DFT results

Compound	System	Theory	Remark	In 3d BE shift vs. mean In BE of the defect-free film [eV]
a-InGaZnO<sub>4</sub> obtained at a quenching rate of 3 K ps⁻¹	In atom (with a share of the trapped electrons; neighbours O at 2.22, 2.28, 2.29 and 2.44 Å; nearest metal Zn at 2.57 Å; 2.66 Å from the defect) at interstitial H (charge -1; as a hydroxyl; nearest metals Ga at 2.4 Å, In at 2.4 Å, Zn at 2.4 Å, In at 2.7 Å and Ga at 3.4 Å)	HSE06 ΔSCF on r²SCAN geometries	not checked against measurements; a learned potential made the glass; metals trap two of the electrons, and in HSE06 such forms are almost never as stable as charge +1; includes a lasting rearrangement of the glass; without the cell's charged background, about 0.2 eV higher per unit of positive charge	-0.20